Computed values

[PBE] hexagonal MoTiTe4 (P-6m2, No. 187), point defect Bi_{Mo}, on 1 of 4 sublattice sites: density of states within about 0.4 eV of the Fermi level = 0.680 states/eV per atom